Calculated properties

LaNiAl4Ge2 (R-3m, rhombohedral), biaxially strained by +1% in the (0001) plane by r²SCAN+rVV10 → density of states N(E) averaged over approximately E_F ± 0.2 eV 0.206 states/eV per atom, strain energy E_s 2.405 meV/atom, half-trace of the in-plane stress tensor (compression negative) 1.945 GPa